DFT results

Task: estimate the transition-state theory on HSE06-D3(BJ)//r2SCAN+rVV10 result for the reaction AsH3(g) → AsH2* + H* (dissociative adsorption) at the two atoms of one dimer (bare Si and bare Si) on clean Si(001)-2×1, strained by +3.0% in its plane (2.51 nm² cell) (remark: r2SCAN+rVV10 missed its lab check on barriers).
Answer: log10 of the rate constant of crossing the barrier in s⁻¹ (from the adsorbed state, 400 °C) 8.8, log10 of the rate constant of crossing the barrier in s⁻¹ (from the adsorbed state, 600 °C) 9.7, log10 of the rate constant of crossing the barrier in s⁻¹ (from the adsorbed state, 800 °C) 10.3 and log10 of the rate constant of crossing the barrier in s⁻¹ (from the adsorbed state, 1000 °C) 10.7

Task: estimate the transition-state theory on rev-vdW-DF2//r2SCAN+rVV10 result for the reaction SiH3* + H* → SiH2* + H2(g) (elimination from an adsorbed fragment; the group's H leaves with the other site's H) at two neighbouring atoms of a step's edge (Si-SiH3 and Si-H) on otherwise H-covered 4H-SiC(000-1) with bilayer steps (2.62 nm² cell) (remark: not checked against measurements).
Answer: log10 of the rate constant of crossing the barrier in s⁻¹ (1100 °C) 3.6, log10 of the rate constant of crossing the barrier in s⁻¹ (1350 °C) 5.3 and log10 of the rate constant of crossing the barrier in s⁻¹ (1600 °C) 6.5

Task: estimate the transition-state theory on rev-vdW-DF2//r2SCAN+rVV10 result for the reaction SiH2* → SiH* + H* (decomposition of an adsorbed fragment; the group's H moves to a surface Si atom that is bonded to its site) bridging neighbouring atoms of two dimers in one row (Si and Ge) on otherwise clean silicon (001)-(2×1) surface (2.36 nm² slab cell) (remark: r2SCAN+rVV10 missed its lab check on barriers; a state with two lone dangling bonds may have a lower, spin-polarized form).
Answer: log10 of the rate constant of crossing the barrier in s⁻¹ (400 °C) 8.4, log10 of the rate constant of crossing the barrier in s⁻¹ (600 °C) 9.5, log10 of the rate constant of crossing the barrier in s⁻¹ (800 °C) 10.2 and log10 of the rate constant of crossing the barrier in s⁻¹ (1000 °C) 10.7

Q: What does transition-state theory on HSE06-D3(BJ)//r2SCAN+rVV10 give for the reaction OH* + EtSH → SEt* + H2O (surface group's replacement) on amorphous SiO2 with 4.1 OH/nm² (1.45 nm² slab cell) (remark: not checked against measurements; one patch of a glass that a learned potential made)?
A: The log10 of the rate constant of crossing the barrier in s⁻¹ (from the adsorbed state, 300 °C) is -4.7 and the log10 of the rate constant of crossing the barrier in s⁻¹ (from the adsorbed state, 400 °C) is -2.3.

Q: What does transition-state theory on ωB97M-V//r2SCAN+rVV10 give for the reaction N-Hf(NEtMe)3* + NH3 + NH3 → N-Hf(NH2)(NEtMe)2* + HNEtMe + NH3 (co-reactant's ligand exchange; following N-H* + Hf(NEtMe)4 → N-Hf(NEtMe)3* + HNEtMe; the grafted Hf is bonded to one NH and one NH2 of the surface) on β-Si3N4(0001) substrate with reactive-site densities of 6.0 NH2/nm² and 6.0 NH/nm² (1.50 nm² slab cell) (remark: r2SCAN+rVV10 missed its lab check on barriers; the products lie above the transition state)?
A: The log10 of the rate constant of crossing the barrier in s⁻¹ (from the adsorbed state, 100 °C) is -1.0, the log10 of the rate constant of crossing the barrier in s⁻¹ (from the adsorbed state, 200 °C) is 1.6, the log10 of the rate constant of crossing the barrier in s⁻¹ (from the adsorbed state, 300 °C) is 3.4 and the log10 of the rate constant of crossing the barrier in s⁻¹ (from the adsorbed state, 400 °C) is 4.6.

Q: What does transition-state theory on HSE06-D3(BJ)//r2SCAN+rVV10 with a ωB97M-V cluster correction give for the reaction P(SiH3)3(g) → P(SiH3)2* + SiH3* (dissociative adsorption) at two bonded surface atoms (bare Ge and bare Ge) on otherwise H-covered Ge(110) (1.36 nm² cell) (remark: r2SCAN+rVV10 missed its lab check on barriers)?
A: The log10 of the rate constant of crossing the barrier in s⁻¹ (from the adsorbed state, 300 °C) is 8.1, the log10 of the rate constant of crossing the barrier in s⁻¹ (from the adsorbed state, 400 °C) is 8.7 and the log10 of the rate constant of crossing the barrier in s⁻¹ (from the adsorbed state, 500 °C) is 9.2.

Task: estimate the transition-state theory on RPBE//r2SCAN+rVV10 result for the etch step *ReF2 + *F → ReF3(g) (the Re is an adatom, and takes F from the terrace) on Re(0001) whose terrace holds 3.8 F atoms per nm² (lateral cell area of 1.05 nm²) (remark: not checked against measurements; the products lie above the transition state).
Answer: log10 of the rate constant of crossing the barrier in s⁻¹ (25 °C) 6.1, log10 of the rate constant of crossing the barrier in s⁻¹ (250 °C) 9.0 and log10 of the rate constant of crossing the barrier in s⁻¹ (600 °C) 10.5

Task: estimate the transition-state theory on RPBE//r2SCAN+rVV10 result for the reaction C2H5* + H* → C2H6(g) (recombinative desorption) at two bonded surface atoms (Al-C2H5 and N-H) on otherwise clean AlN(10-10) surface (1.23 nm² slab cell) (remark: r2SCAN+rVV10 missed its lab check on barriers).
Answer: log10 of the rate constant of crossing the barrier in s⁻¹ (1100 °C) 7.2, log10 of the rate constant of crossing the barrier in s⁻¹ (1350 °C) 8.2 and log10 of the rate constant of crossing the barrier in s⁻¹ (1600 °C) 8.9